| formula | symmetry | theory | result | expt. |
|---|---|---|---|---|
| NaNO3 | Ama2 | DFT (r2SCAN) | theoretical density 2.29 g/cm3; E$_{coh}$ per atom 3.85 eV/atom | NaNO3 (R-3c): density 2.27 g/cm³ (293 K), cohesive energy 1795.4 kJ/mol (298 K) |
| Pb$_2$GeF$_8$ | C2/m | DFT (r2SCAN) | theoretical density 6.18 g/cm3; energy relative to competing phases 9 meV atom⁻¹; E$_{coh}$ per atom 4.12 eV/atom | - |
| Ba3Sn2Te2 | R-3m | vdW-DF3-opt2 | theoretical density 5.50 g/cm3; energy relative to competing phases 10 meV atom⁻¹; electronic density of states at the Fermi level N(E$_F$) 0.04 per eV per atom | - |
| LiLuAl$_2$ | F-43m | DFT (r2SCAN) | theoretical density 5.46 g/cm3; E$_{coh}$ per atom 3.44 eV/atom; electronic density of states at the Fermi level N(E$_F$) 0.318 per eV per atom | - |